Q: What does r2SCAN meta-GGA give for Ag substituting for Zn in Mg3ZnS4 [Pm-3m] (1 in 4)?
A: The calculated largest eigenvalue gap in the neighborhood of the Fermi level is 0.586 eV and the calculated energy separation between the highest filled and lowest empty states is 0.000 eV.